Calculated properties

Formula  Functional  Computed electronic band gap [eV]  expt.
cubic ZrO2  GW (G₀W₀@PBE)  4.83  band gap = 5.8 eV (cubic fluorite, indirect)